DFT results

When Ni2Fe (P2/m) (+3.6% shear strain between [010] and [001]) is calculated with EAM (force field), the strain energy is 6.292 meV per atom and the τ is 5.311 GPa.

We ran GGA-PBEsol on Rb3TcO4 (I-42m) (-1% uniaxial strain along [100]) and found that its strain energy is 0.323 meV per atom and its longitudinal stress in uniaxial tension (+) or compression (−) is -0.480 GPa.

We ran GGA-PBEsol on B7As3Sb4 (R3) (-3.6% biaxial strain in the (0001) plane) (remark: doubtful: two programs disagree under PBEsol) and found that its strain energy is 43.15 meV per atom.

We ran r²SCAN on SrMgZnF6 (P312) (-1% biaxial strain in the (0001) plane) and found that its strain energy is 1.197 meV per atom and its average in-plane normal stress (+ tensile, − compressive) is -1.094 GPa.